First-principles data

Compound	Symmetry	System	Functional	Remark	Result	experiment
C₃Si₂	R3m, rhombohedral	(0001) biaxial strain, ε = +1%	DFT-PBEsol	-	reciprocal of the direction-averaged inverse hole effective mass 0.613 m₀; strain energy E_s 3.397 meV/atom; half-trace of the in-plane stress tensor (compression negative) 5.539 GPa	-
beryllium carbide (Be₂C)	Fm3̄m, cubic	-2.25% strain along [111], no Poisson relaxation	TPSS	-	reciprocal of the direction-averaged inverse hole effective mass 0.312 m₀	-
MgB2ZrO6	R-3	-1.5% biaxial strain in the (0001) plane	GLLB-SC	-	reciprocal of the direction-averaged inverse hole effective mass 2.933 m₀	-
GeSi₂O₆	C222, orthorhombic	+3.6% equibiaxial strain in (100), other strain components zero	DFT-r2SCAN	doubtful	reciprocal of the direction-averaged inverse hole effective mass 2.805 m₀	-
MgZnSe₂	P3m1, trigonal	-	LDA (VWN)	-	reciprocal of the direction-averaged inverse hole effective mass 0.317 m₀	-
WMo₃S₅Se₃	Cm, monoclinic	-	GFN1-xTB (tight binding)	-	reciprocal of the direction-averaged inverse hole effective mass 1.427 m₀	-
GaScBN₃	Amm2, orthorhombic	-	rVV10	-	reciprocal of the direction-averaged inverse hole effective mass 3.214 m₀	-
In2BP2As	Imm2	-	PBEsol+D3	doubtful: the gap is so narrow that the bands may be inverted	reciprocal of the direction-averaged inverse hole effective mass 0.128 m₀	-
Hf₂N₂S	P6₃/mmc, hexagonal	-	DFT-PBE	-	reciprocal of the direction-averaged inverse hole effective mass 0.436 m₀; modulus of rigidity (Hill average) 76.05 GPa; Young's modulus (Voigt–Reuss–Hill average) 198.7 GPa; single-crystal elastic constant C11 284.4 GPa; single-crystal elastic constant C12 155.2 GPa	-
Sc₂TaVO₈	I4̄, tetragonal	-	r2SCAN+D3(BJ)	-	reciprocal of the direction-averaged inverse hole effective mass 2.196 m₀	-
tellurium-I	-	-	DFT-r2SCAN	-	reciprocal of the direction-averaged inverse hole effective mass 0.243 m₀	hole mass = 0.19 m_e
AlBN₂	P3m1, trigonal	(0001) biaxial strain, ε = +1.5%	DFT-r2SCAN	-	reciprocal of the direction-averaged inverse hole effective mass 0.823 m₀; strain energy E_s 6.918 meV/atom; half-trace of the in-plane stress tensor (compression negative) 8.796 GPa	-
Ba₂SnTiO₆	Fm3̄m, cubic	-	DFT-r2SCAN	doubtful	reciprocal of the direction-averaged inverse hole effective mass 1.091 m₀	-
InNbC2	P63mc	-	DFT-PBE	-	reciprocal of the direction-averaged inverse hole effective mass 0.632 m₀	-
Sn4S3Se5	Cm	-2% biaxial strain in the (100) plane	PBE+D3(BJ)	-	reciprocal of the direction-averaged inverse hole effective mass 0.445 m₀; strain energy E_s 8.013 meV/atom; half-trace of the in-plane stress tensor (compression negative) -2.707 GPa	-
Sc2YGa2N5	R3m	-	LAK	-	reciprocal of the direction-averaged inverse hole effective mass 0.728 m₀	-